Computed values

## a-SiO₂ with a surface OH coverage of 4.1 per nm², reaction O-[C4H12NSi]* + HfCpCl3 → O-Hf(C5H5)Cl2* + [C4H12NSi]Cl (HfCpCl3 = trichloro(cyclopentadienyl)hafnium) at a full inhibitor layer of bis(dimethylamino)dimethylsilane (bound by SiMe2(NMe2)2 + H* → SiC4H12N* + C2H7N; 2.1 per nm²), lateral cell area 1.45 nm², under 10 Pa of gas
transition-state theory on optB88-vdW//r2SCAN+rVV10 results
remark: not checked against measurements; one patch of a glass that a learned potential made; the slab has a lower form; with estimated vibrations
log10 of the net turnover frequency in s⁻¹ at 150 °C, neglecting competing reactions: -19.8
log10 of the net turnover frequency in s⁻¹ at 250 °C, neglecting competing reactions: -16.5
log10 of the net turnover frequency in s⁻¹ at 350 °C, neglecting competing reactions: -14.3

## bare W(110), reaction Ta(NMe2)5 → Ta(NMe2)4* + NMe2* (Ta(NMe2)5 = pentakis(dimethylamido)tantalum) at a full inhibitor layer of aniline (bound by aniline → C6H6N* + ½ H2; 2.0 per nm²), 1.48 nm² cell, gas at 10 Pa
transition-state theory on r2SCAN+rVV10 results
remark: not checked against measurements; a product has no bond to the surface, and might desorb; the product can fall back, so it assumes a further step that takes 1 s; with estimated vibrations
log10 of the net turnover frequency in s⁻¹ at 150 °C, neglecting competing reactions: -12.0
log10 of the net turnover frequency in s⁻¹ at 250 °C, neglecting competing reactions: -11.5
log10 of the net turnover frequency in s⁻¹ at 350 °C, neglecting competing reactions: -12.4

## a-Ta₂O₅ with a surface OH coverage of 4.7 per nm², reaction O-H* + Ru(EtCp)(NC4H4) → O-Ru(NC4H4)* + EtCpH (Ru(EtCp)(NC4H4) = (ethylcyclopentadienyl)(pyrrolyl)ruthenium), lateral cell area 1.27 nm², under 10 Pa of gas
transition-state theory on rev-vdW-DF2//r2SCAN+rVV10 results
remark: this method missed its lab check on sticking probabilities; one patch of a glass that a learned potential made; the product can fall back, so it assumes a further step that takes 1 s; the slab has a lower form; with estimated vibrations
log10 of the net turnover frequency in s⁻¹ at 150 °C, neglecting competing reactions: -16.5
log10 of the net turnover frequency in s⁻¹ at 250 °C, neglecting competing reactions: -10.2
log10 of the net turnover frequency in s⁻¹ at 350 °C, neglecting competing reactions: -7.2
log10 of the net turnover frequency in s⁻¹ at 450 °C, neglecting competing reactions: -5.9

## clean Ru(0001), reaction [C6H5N]H* + Hf(OtBu)4 → [C6H5N]Hf(OtBu)3* + tBuOH (Hf(OtBu)4 = tetrakis(tert-butoxo)hafnium) at a full inhibitor layer of aniline (bound by aniline → C6H6N* + ½ H2; 1.9 per nm²), lateral cell area 1.57 nm², under 10 Pa of gas
transition-state theory on rev-vdW-DF2//r2SCAN+rVV10 results
remark: not checked against measurements; with estimated vibrations
log10 of the net turnover frequency in s⁻¹ at 150 °C, neglecting competing reactions: -1.9
log10 of the net turnover frequency in s⁻¹ at 250 °C, neglecting competing reactions: -2.3
log10 of the net turnover frequency in s⁻¹ at 350 °C, neglecting competing reactions: -2.7

## bare tetragonal W2N(001), of the β-Mo2N type, reaction SiMe3(NMe2) → C5H14NSi* + H* (by C-H scission, on the surface's metal atoms; SiMe3(NMe2) = (dimethylamino)trimethylsilane), lateral cell area 1.46 nm², under 10 Pa of gas
transition-state theory on rev-vdW-DF2//r2SCAN+rVV10 results
remark: this method missed its lab check on sticking probabilities; a structure isn't fully relaxed; its electronic state is in doubt; the slab has a lower form
log10 of the net turnover frequency in s⁻¹ at 150 °C, neglecting competing reactions: 4.4
log10 of the net turnover frequency in s⁻¹ at 250 °C, neglecting competing reactions: 4.3
log10 of the net turnover frequency in s⁻¹ at 350 °C, neglecting competing reactions: 4.0
log10 of the net turnover frequency in s⁻¹ at 450 °C, neglecting competing reactions: 3.2

## a-HfO₂ with a surface OH coverage of 6.7 per nm², reaction O-H* + MoO2Cl2 → O-MoO2Cl* + HCl, lateral cell area 1.19 nm², under 10 Pa of gas
transition-state theory on r2SCAN+rVV10 results
remark: this method missed its lab check on sticking probabilities; a lower path may exist; one patch of a glass that a learned potential made; with estimated vibrations
log10 of the net turnover frequency in s⁻¹ at 150 °C, neglecting competing reactions: 4.0
log10 of the net turnover frequency in s⁻¹ at 250 °C, neglecting competing reactions: 4.2
log10 of the net turnover frequency in s⁻¹ at 350 °C, neglecting competing reactions: 4.2
log10 of the net turnover frequency in s⁻¹ at 450 °C, neglecting competing reactions: 4.1

## clean Mo(110), reaction Mo(NtBu)2(NMe2)2 → Mo(NtBu)2(NMe2)* + NMe2* (Mo(NtBu)2(NMe2)2 = bis(tert-butylimido)bis(dimethylamido)molybdenum), lateral cell area 1.54 nm², under 10 Pa of gas
transition-state theory on rev-vdW-DF2//r2SCAN+rVV10 results
remark: this method missed its lab check on sticking probabilities; with estimated vibrations
log10 of the net turnover frequency in s⁻¹ at 150 °C, neglecting competing reactions: 4.1
log10 of the net turnover frequency in s⁻¹ at 250 °C, neglecting competing reactions: 4.1
log10 of the net turnover frequency in s⁻¹ at 350 °C, neglecting competing reactions: 3.9
log10 of the net turnover frequency in s⁻¹ at 450 °C, neglecting competing reactions: 3.7

## amorphous Si3N4 with 4.3 NH2 and 4.3 NH per nm², carrying the product of Mo(C6H6)2 → Mo(C6H6)* + C6H6, reaction Mo(C6H6)* + H2 → Mo(H2)* + C6H6 (with the co-reactant's H-H bond parted), lateral cell area 1.16 nm², under 10 Pa of gas
transition-state theory on r2SCAN+rVV10 results
remark: not checked against measurements; a higher saddle may lie on the way; a lower path may exist; a structure isn't fully relaxed; includes a rearrangement of the surface; its edge-sharing tetrahedra may be unusually reactive; its electronic state is in doubt; one patch of a glass that a learned potential made; the adsorbed molecule has a nearly broken bond; the adsorbed product is no minimum; the precursor's own reaction is doubtful; the products lie above the transition state; the saddle may be that of another motion; the slab has a lower form; with estimated vibrations
log10 of the net turnover frequency in s⁻¹ at 150 °C, neglecting competing reactions: -21.2
log10 of the net turnover frequency in s⁻¹ at 250 °C, neglecting competing reactions: -16.6
log10 of the net turnover frequency in s⁻¹ at 350 °C, neglecting competing reactions: -13.6
log10 of the net turnover frequency in s⁻¹ at 450 °C, neglecting competing reactions: -11.4

## clean Pt(111), reaction C5H14NSi* + H2 → SiMe3(NMe2) + H* at a full inhibitor layer of (dimethylamino)trimethylsilane (bound by SiMe3(NMe2) → SiC5H14N* + ½ H2; 1.8 per nm²), lateral cell area 1.67 nm², under 10 Pa of gas
transition-state theory on optB88-vdW//r2SCAN+rVV10 results
remark: r2SCAN+rVV10 missed its lab check on layers' densities and losses; the loss may only thin the layer
log10 of the net turnover frequency in s⁻¹ at 150 °C, neglecting competing reactions: -1.3
log10 of the net turnover frequency in s⁻¹ at 250 °C, neglecting competing reactions: -0.3
log10 of the net turnover frequency in s⁻¹ at 350 °C, neglecting competing reactions: 0.3
log10 of the net turnover frequency in s⁻¹ at 450 °C, neglecting competing reactions: 0.8

## a-Al₂O₃ with a surface OH coverage of 7.2 per nm², reaction O-[C3H9Si]* + HfCl4 → O-HfCl3* + [C3H9Si]Cl at a full inhibitor layer of (dimethylamino)trimethylsilane (bound by SiMe3(NMe2) + H* → SiC3H9* + C2H7N; 2.7 per nm²), lateral cell area 1.11 nm², under 10 Pa of gas
transition-state theory on optB88-vdW//r2SCAN+rVV10 results
remark: not checked against measurements; one patch of a glass that a learned potential made; the slab has a lower form; with estimated vibrations
log10 of the net turnover frequency in s⁻¹ at 150 °C, neglecting competing reactions: -6.0
log10 of the net turnover frequency in s⁻¹ at 250 °C, neglecting competing reactions: -5.2
log10 of the net turnover frequency in s⁻¹ at 350 °C, neglecting competing reactions: -4.6

## bare Cu(111), reaction MoCl5 → MoCl4* + Cl* at a full inhibitor layer of 3-hexyne (bound by hexyne → C6H9* + ½ H2; 2.7 per nm²), 1.48 nm² cell, gas at 10 Pa
transition-state theory on rev-vdW-DF2//r2SCAN+rVV10 results
remark: not checked against measurements; from a constrained structure, not a true saddle; the inhibitors move aside, over an unknown barrier; the product can fall back, so it assumes a further step that takes 1 s; with estimated vibrations
log10 of the net turnover frequency in s⁻¹ at 250 °C, neglecting competing reactions: 1.9
log10 of the net turnover frequency in s⁻¹ at 400 °C, neglecting competing reactions: -1.2
log10 of the net turnover frequency in s⁻¹ at 550 °C, neglecting competing reactions: -3.4

## TiN(111) covered by a complete O layer continuing the N sublattice, with H on one third of the O atoms, reaction O-H* + Ru(tmm)(CO)3 → O-Ru(CO)3(tmm·H)* (Ru(tmm)(CO)3 = tricarbonyl(trimethylenemethane)ruthenium) at a full inhibitor layer of trimethoxy(propyl)silane (bound by Si(nPr)(OMe)3 + H* → SiC5H13O2* + CH4O; 1.8 per nm²), lateral cell area 1.62 nm², under 10 Pa of gas
transition-state theory on rev-vdW-DF2//r2SCAN+rVV10 results
remark: not checked against measurements; from a constrained structure, not a true saddle; the product can fall back, so it assumes a further step that takes 1 s; with estimated vibrations
log10 of the net turnover frequency in s⁻¹ at 150 °C, neglecting competing reactions: -27.0
log10 of the net turnover frequency in s⁻¹ at 250 °C, neglecting competing reactions: -24.5
log10 of the net turnover frequency in s⁻¹ at 350 °C, neglecting competing reactions: -22.8